Computed values

monoclinic KAgO₂ [C2/c], +1% biaxial strain in the (001) plane | r2SCAN+D4 | cell volume per atom: 20 Å³ per atom
tetragonal CaScSe₂ [P4/mmm] | r2SCAN meta-GGA (remark: without LO-TO splitting) | highest optical phonon frequency at Γ: 261 cm^-1
hexagonal Mg₂Y [P6/mmm] | DFT (PBEsol) | electronic density of states near the Fermi level (within about 0.2 eV): 0.785 states/eV per atom | Fermi-surface average of vF: 4.290 10⁵ m/s | Hill shear modulus: 24.31 GPa | VRH-averaged elastic modulus E: 60.80 GPa | elastic constant C11: 93.30 GPa | elastic constant C12: 20.51 GPa
rhombohedral Be₄Mg₃Se₂Te₅ [R3m] | r2SCAN meta-GGA | D_calc: 4.242 g/cm^3 | mean nearest-neighbour distance: 2.458 Å | length of lattice vector a: 4.118 Å | cell length c: 72.36 Å | ⟨d⟩ from the Be site to its 4 NNs: 2.467 Å
ilmenite-type ZnTiO₃, +0.75% uniaxial strain along [0001] | r2SCAN+D3(BJ)-ATM | static εr: 24; vs experiment: unstrained ZnTiO3 (R-3): static permittivity = 19 (microwave dielectric resonator)
trigonal In₄Bi [P3̄m1], +0.8% uniaxial strain along [1-100] | MACE-MPA-0 (machine-learned potential) | cell volume per atom: 29 Å³ per atom
BaSrRu4Ge2AsP [Amm2] | DFT (PBEsol) | electronic density of states near the Fermi level (within about 0.4 eV): 0.465 states/eV per atom | Hill shear modulus: 57.82 GPa | VRH-averaged elastic modulus E: 140.8 GPa | highest Γ-point phonon frequency of the simulation cell: 388.2 cm^-1 | energy of mixing ΔE_mix (reference states: Sr₂Ru₄Ge₂AsP and Ba₂Ru₄Ge₂AsP, both in space group Amm2): 11.00 meV per atom | ν (Hill average): 0.218
orthorhombic Ge₂SiC [Pmm2], -1.5% biaxial strain in the (001) plane | optPBE-vdW (remark: doubtful: the k-mesh, or the interpolation on it, may be too coarse) | cell volume per atom: 16 Å³ per atom
orthorhombic Cu₂SiS₃ [Imm2] | HSE06 hybrid DFT | bulk modulus K: 79 GPa
ZrVS4 [P2/m] | HISS | net magnetization: 0.2 μB per atom
SrSiO3 [Pm-3m], +3% uniaxial strain along [110] | r2SCAN+rVV10 | theoretical E_gap: 3.4 eV
Ti2Ir2RhPt3 [Fmmm] | HSE06 hybrid DFT | cell volume per atom: 14 Å³ per atom
trigonal ordered Mg₀.₅Zn₀.₅O [P3m1], +3% uniaxial strain along [0001] | r2SCAN meta-GGA | mean ε_trans: -0.893 %
tetragonal MoRu₃Al₂ [P4/mmm] | SG4 | electronic density of states near the Fermi level (within about 0.2 eV): 0.654 states/eV per atom | Hill shear modulus: 111.6 GPa | VRH-averaged elastic modulus E: 290.7 GPa | elastic constant C11: 346.7 GPa | elastic constant C12: 170.2 GPa | elastic constant C13: 204.3 GPa
cubic Mn₃Al [Fm3̄m] | HSE06 hybrid DFT (remark: not the ground state) | theoretical E_gap: 0.0 eV
YN2 [C2/c] | DFT (PBEsol) | cell volume per atom: 12 Å³ per atom